formula & symmetry & case & theory & result \\
\hline
CdCa$_3$O$_4$ & Imm2, #44 & - & r2SCAN meta-GGA & volume 16.1 Å³/atom \\
TaMgLaCaO$_6$ & Pc, #7 & temperature: 300 & Boltzmann equation in the hybrid HSE06 & mean lattice thermal conductivity at 300 K by the Boltzmann equation in HSE06 3.21 W/(m K); lattice thermal conductivity in HSE06 at 300 K in the worst direction 2.88 W/(m K); ratio of the best direction's lattice thermal conductivity to the worst's at 300 K by the Boltzmann equation in HSE06 1.22; mean width of the phonons, as a share of their frequency, at 300 K by the Boltzmann equation in HSE06 2.80 %; share of the lattice thermal conductivity that is tunnelling between modes at 300 K by the Boltzmann equation in HSE06 15.00 % \\